crystal & symmetry & theory & remark & B0 [GPa] \\
\hline
Cu4MnSe4 & I-42m & PET-OMat-S (machine-learned potential) & - & 62 \\
ordered Al0.5Ga1.5Te3 & P1 & PBEsol & - & 27 \\
Ba4Ge3HfO12 & P4/mmm & r²SCAN & - & 170 \\
ordered Mg0.5Hg0.5Te & P3m1 & PET-MAD-S 1.6 (machine-learned potential) & - & 37 \\
AlCuNiTi & F-43m & HSE06 & - & 160 \\
IrPTe & P213 & PBEsol & - & 175 \\
Na2Rb2S3SeZr & P1 & PBEsol & - & 12 \\
GeSiW & Cmmm & PET-OMat-S (machine-learned potential) & - & 190 \\
MgPb4S3Se2 & I4mm & PET-OMAD-S (machine-learned potential) & - & 50 \\
CoNi2Pt & P4/mmm & HSE06 & doubtful: the cell isn't fully relaxed & 175 \\
Mo2W7 & P-3m1 & EAM (force field) & - & 296 \\
Pt3S4SeTe & R3 & rVV10 & - & 52 \\
HfZrGe2O8 & Cmmm & PET-MAD-S 1.6 (machine-learned potential) & - & 231 \\
CuRu2W & Fm-3m & MACE-MPA-0 (machine-learned potential) & - & 311 \\
ordered Ta0.6Nb0.4 & R-3m & HISS & - & 198 \\
ordered Al0.8Ga0.2 & I4/m & MACE-MPA-0 (machine-learned potential) & - & 77 \\
CrSb8W3 & P422 & PBEsol & not the ground state & 119 \\
Sn2Ge3C5Si2 & P1 & SevenNet-0 (machine-learned potential) & - & 108 \\
Br4Cl2Cs5Rb & C2/m & MACE-MPA-0 (machine-learned potential) & - & 12 \\
Cr3Rb3S5Se & Cm & PBEsol & - & 58 \\
STe2Zn3 & Cmc21 & Stillinger-Weber (force field) & - & 83 \\
Ag4Au3 & Immm & MACE-MPA-0 (machine-learned potential) & - & 100 \\
Al2CF2 & P-3m1 & PET-MAD-S 1.6 (machine-learned potential) & doubtful: the cell is unstable against strain in DFT & 69 \\
Ca2PdRh & Fm-3m & HSE06 & - & 65 \\
NbRuAl2 & P4/mmm & HSE06 & - & 181 \\
HfIrLiSn & F-43m & PBEsol & - & 156 \\
AgAu3Cs6I2 & I4mm & MACE-MPA-0+D3(BJ) (machine-learned potential) & - & 13 \\
AlGa2PSb2 & I-4m2 & PBEsol & - & 60 \\
ordered Nb0.5Ta0.5W0.5Mo0.5 & Pmmm & PET-MAD-S 1.6 (machine-learned potential) & - & 161 \\
AgMg4Sc & P4/mmm & PET-MAD-S 1.6 (machine-learned potential) & - & 48 \\
Li2CdSiSe2Te2 & Fmm2 & PBEsol & - & 33 \\
AgS4YZr & Imma & PBEsol & - & 72 \\